{"formula": "Cu2HgPbS4", "sg": "I-42m", "case": "+2% biaxial strain in the (001) plane", "xc": "r2SCAN", "volume [Å3/atom]": 22.4}
{"formula": "BaCaZn", "sg": "P4/mmm", "xc": "r2SCAN+SOC", "formation energy from the elements [eV per atom]": -0.12}